HISS run on fluorine incorporated in place of oxygen in a low-density amorphous InGaZnO4 network (mass density 4.75 g/cm³), at an O site originally bonded to Zn at 2.06 Å, In at 2.07 Å, In at 2.09 Å (remark: a learned potential made the glass; not checked against measurements; one site in one model) finished: (+1/-1) charge transition level below the CBM = 0.29 eV
DFT-LDA run on polar orthorhombic (Pca21) HfO2 with Sc on 6.25% of the cation sites and compensating vacancies on 1.56% of the O sites, (111) film at +2% biaxial strain, one quasi-random Hf30Sc2O63 cell, single domain, axis 1 the long one and 3 along the polarization as counted from fluorite (remark: not checked against measurements) finished: elastic stiffness coefficient c11 (Voigt notation) = 357 GPa, elastic stiffness coefficient c22 (Voigt notation) = 391 GPa, elastic stiffness coefficient c33 (Voigt notation) = 394 GPa, elastic stiffness coefficient c23 (Voigt notation) = 126 GPa, elastic stiffness coefficient c13 (Voigt notation) = 106 GPa, elastic stiffness coefficient c12 (Voigt notation) = 135 GPa
DD-PBE0 on HSE06 geometries run on 4H-SiC [P63mc], interstitial Co, 4H polytype, charge +1, spin 1, about C3v symmetry, nucleus: C with 4 Si at 1.87 to 1.98 Å and 1 Co at 2.12 Å, 2.12 Å from the atom with the most spin, mean of 3 alike finished: carbon-13 contact hyperfine coupling = 11.6 MHz, ¹³C anisotropic hyperfine parameter b (A∥ = a + 2b) = 2.42 MHz, local spin population from Voronoi analysis = 0.015 electrons
r2SCAN+rVV10 run on β-Si3N4(0001) with 6.0 OH and 6.0 NH per nm², reaction N-H* + RuO4 → N-RuO3(OH)*, 1.50 nm² cell (remark: the slab has a lower form) finished: Bader charge of the reacting N atom at the transition state = -2.06 e, Bader charge of the reacting H atom at the transition state = 0.61 e, Bader charge of the reacting Ru atom at the transition state = 2.34 e, Bader charge of the reacting O atom at the transition state = -0.97 e
rev-vdW-DF2 run on CpH adsorbed on Rh(211) (remark: this method missed its lab check on binding energies) finished: harmonic Gibbs free energy of adsorption at 10 Pa and 200 °C = -1.42 eV, harmonic Gibbs free energy of adsorption at 10 Pa and 300 °C = -1.14 eV, harmonic Gibbs free energy of adsorption at 10 Pa and 400 °C = -0.87 eV
HSE06 on r2SCAN+rVV10 geometries run on barium-doped ZrO2 in the polar Pca2_1 phase, Ba on 3.12% of cation sites with compensating V_O on 1.56% of O sites, (111) film at 0% biaxial strain, one quasi-random Zr31BaO63 cell, uniform polarization reversal with oxygen crossing the cation planes, through Pbcm finished: calculated band gap (at the transition state) = 5.0 eV
HSE06 + Boltzmann transport with a constant relaxation time run on ThSi2-type barium digermanide [I41/amd], r2SCAN structure (remark: the same calculation in r2SCAN missed its lab check on Hall coefficients for a constant mean free path) finished: initial slope dρ_H/dB of the ordinary Hall resistivity for B ∥ a at 295 K (negative if electron-like) = 9.49 ×10⁻¹⁰ m³/C, weak-field ordinary Hall constant at 295 K for a c-axis field (positive if hole-like) = 4.39 ×10⁻¹⁰ m³/C, direction-averaged initial slope dρ_H/dB of the ordinary Hall resistivity at 295 K (negative if electron-like) = 7.79 ×10⁻¹⁰ m³/C
r2SCAN meta-GGA run on amorphous Ga-Zn oxide (Ga:Zn = 1:1), O atom (of those within 4 Å) whose 1s level changes most at an O vacancy (charge 0) (remark: such values missed their lab check; a learned potential made the glass) finished: mean abs(C_Q) of ¹⁷O over 8 sites = 4.39 MHz, lowest absolute value of C_Q(¹⁷O) across 8 sites = 2.66 MHz, largest absolute ¹⁷O NQCC (C_Q) of 8 oxygen sites = 6.36 MHz, 1σ width of the distribution of oxygen-17 quadrupolar coupling (C_Q) magnitudes over 8 sites = 1.28 MHz
r2SCAN meta-GGA run on amorphous multicomponent oxide with In, Ga and Zn cations in a mole ratio of 1:1:4, O atom (bonded to 1 In, 1 Ga and 1 Zn; 3.01 Å from the defect) at an O vacancy (charge +2; the missing O was bonded to 1 In, 1 Ga and 1 Zn; nearest metals In at 2.2 Å, Zn at 2.3 Å, Ga at 2.8 Å, Zn at 3.1 Å and Zn at 3.4 Å) (remark: not checked against measurements; a learned potential made the glass; without the cell's charged background, about 0.2 eV higher per unit of positive charge; with the core hole its sign may differ) finished: initial-state chemical shift of the O 1s binding energy from its mean in the defect-free film = -0.50 eV, ΔEB(O 1s, initial state) with respect to the same site in the defect-free cell = -0.17 eV
rev-vdW-DF2 on r2SCAN+rVV10 geometries run on a-C:H with a hydrogen content of 36 at.% (simulation cell C96H54), one H2 molecule, at one cell's lowest site, centred 2.67 Å from the nearest atom of the undisturbed glass, closest contact H to H 2.69 Å (remark: not checked against measurements; the glass is a bond-switching model) finished: incorporation energy E_inc (free-gas reference, negative means bound) = -0.18 eV
harmonic transition-state theory on optB88-vdW//rev-vdW-DF2 run on CH2CH(ads) → CH2C(ads) + H(ads) on the Cu(111) surface (remark: the same calculation in rev-vdW-DF2 missed its lab check on barriers) finished: log10 of the forward rate constant in s⁻¹ at 200 °C = 3.6, log10 of the forward rate constant in s⁻¹ at 300 °C = 5.3, log10 of the forward rate constant in s⁻¹ at 400 °C = 6.4, log10 of the site-normalized backward rate constant in s⁻¹ at unit coverages, 300 °C = 7.2
ωB97X-D3(BJ) run on MoO2Br2 + BH3 → MoH(O)(BH2O)Br2 addition transition state in the gas phase, singlet path, step 2 of 2 finished: B-H internuclear distance for the bond broken in going from reactants to products = 2.24 Å, Mayer bond index of the B-H bond that the reaction cleaves = 0.05, d(Mo–H) for the bond formed by the reaction = 1.68 Å, MBO of the Mo–H bond that forms in the reaction = 0.87, d(B–O) for the bond formed by the reaction = 1.38 Å, MBO of the B–O bond that forms in the reaction = 1.06